With transition-state theory on r2SCAN+rVV10, we obtain for the reaction Hacac → acac* + H* (by O-H scission, with the H going to the surface's N; Hacac = acetylacetone (enol)) on bare TiN(100) (1.16 nm² cell, gas at 10 Pa) (remark: this method missed its lab check on sticking probabilities; a structure isn't fully relaxed) a Arrhenius activation energy of the reaction from the adsorbed state (250 °C) of 0.83 eV, a log10 of the prefactor of the reaction from the adsorbed state in s⁻¹ (250 °C) of 14.4, a log10 of the rate constant of the reaction from the adsorbed state in s⁻¹ (250 °C) of 6.4, a log10 of the reverse rate constant in s⁻¹ (250 °C) of 10.3 and a log10 of the forward rate per site in s⁻¹, ignoring the reverse reaction (250 °C) of 4.4.
Calculations on Zn(C2H5)F* → Zn(C2H5)* + F* on W(110) with harmonic transition-state theory on rev-vdW-DF2 (remark: this method missed its lab check on barriers; an adsorbate has partly split; no saddle, as the path falls straight to the products) yield a log10 of the forward rate constant in s⁻¹ (200 °C) of 12.4, a log10 of the forward rate constant in s⁻¹ (300 °C) of 12.3 and a log10 of the forward rate constant in s⁻¹ (400 °C) of 12.3.
With HSE06, we obtain for N_O–Va_O in indium gallium zinc oxide InGaZnO4 (P2/m) (no cation disorder, O site with first shell of 2 Ga + 2 Zn at mean distance 1.99 Å and O site with first shell of 2 Ga + 2 Zn at mean distance 1.99 Å, net spin moment 1 μB in charge state +2 and 0 μB in charge state +1, charge state +2 being a metastable configuration) (remark: the pair isn't bound at some charges; such energies were too low in their lab check) a vertical emission energy if radiative (electron capture at charge +2) of 1.45 eV and a vertical photoionization energy (hole release from charge +2) of 1.57 eV.
Calculations on the gas-phase dissociative electron attachment e⁻ + HfCl3(dmp) → HfCl2(dmp)⁻ + Cl (dmp: 3-dimethylaminopropyl) with r2SCAN-D4//ωB97X-D3(BJ) (remark: not checked against measurements) yield a thermochemical threshold energy at 0 K of 4.92 eV.
With r²SCAN, we obtain for a Zn atom (bonded to 3 O; to 4 O without the defect; 2.88 Å from the defect) at interstitial H (charge -1; as a hydroxyl; nearest metals Zn at 2.5 Å, Ga at 2.5 Å, In at 2.6 Å, Zn at 2.6 Å and Zn at 2.9 Å) in non-crystalline In–Ga–Zn oxide with [In]:[Ga]:[Zn] = 1:3:6 (remark: not checked against measurements; a learned potential made the glass; metals trap two of the electrons, and in HSE06 such forms are almost never as stable as charge +1; includes a lasting rearrangement of the glass; without the cell's charged background, about 0.2 eV higher per unit of positive charge; with the core hole its sign may differ) an initial-state Zn 1s binding-energy shift (relative to its element's mean in the defect-free film) of 0.63 eV and an initial-state Zn 1s binding-energy shift (relative to the same atom without the defect) of 0.72 eV.
With r²SCAN, we obtain for P solute atom at an S lattice site near the I2 SF on (0001) of cadmium sulfide CdS (P63mc) (net charge -1 e) a Bader charge of P (on the site nearest the fault plane) of -0.86 e, a distance from P to its nearest atom (on the site nearest the fault plane) of 2.465 Å, a Bader charge of P (far from the fault) of -0.87 e and a distance from P to its nearest atom (far from the fault) of 2.465 Å.
Calculations on the gas-phase ion-pair dissociation e⁻ + RuBr(CO)2 → Ru(CO)2⁺ + Br⁻ + e⁻ with PBE0-D3(BJ)//ωB97X-D3(BJ) (remark: not checked against measurements) yield a thermochemical threshold energy at 0 K of 7.69 eV.
With ωB97X-D3(BJ), we obtain for gaseous BrF2⁺ (singlet, cation of: bromine difluoride) a harmonic wavenumber (mode 1 of 3 in ascending order) of 290 cm-1, a harmonic wavenumber (mode 2 of 3 in ascending order) of 791 cm-1 and a harmonic wavenumber (mode 3 of 3 in ascending order) of 801 cm-1.
With PBEsol, we obtain for the band of the bend of SiH bonded to three Si (4 modes per cell) at the reacting site before the step SiH3* → SiH* + H2(g) (at two bonded surface atoms (Ge-SiH3 and Ge-H)) on otherwise H-terminated Si(110) (1.3 nm² supercell) (remark: not checked against measurements; rough, from few k-points) an infrared intensity (per cell, summed over both in-plane directions) of 1000 km/mol.
Calculations on substitutional S on the Ti site at the coherent C54 TiSi2(001)/O-terminated α-quartz SiO2(0001) interface (one solute atom per 0.59 nm², matched at 1:1 surface cells, rotated by 0.1°, SiO2 strained by -2.9% and -3.4%, with a the shortest axis and c the longest) with r²SCAN (remark: not checked against measurements; an idealized interface, with no sites tried inside the SiO2; a lower, rearranged form isn't counted; the solute relaxes over 1 Å off that site) yield a segregation energy from a substitutional site in bulk TiSi2 (negative if bound) (most stable site) of -2.75 eV.
With ωB97X-D3(BJ), we obtain for gaseous TaOF⁻ (doublet, anion of: fluorooxotantalum) a Ta-O distance of 1.740 Å, a Ta-F distance of 1.946 Å and a F-Ta-O angle of 126 degrees.
Calculations on one Xe atom on free-standing graphene with a six-atom hole (one ring) whose 6 rim atoms each carry one H with HSE06-D3(BJ) on r2SCAN+rVV10 geometries (remark: r2SCAN+rVV10 missed its lab check on the few such cases measured; partly strain, at r2SCAN+rVV10's lattice constant) yield an energy relative to the free gas (at the transition state for passing through) of 4.23 eV and a barrier to pass through the sheet from its physisorption well of 4.46 eV.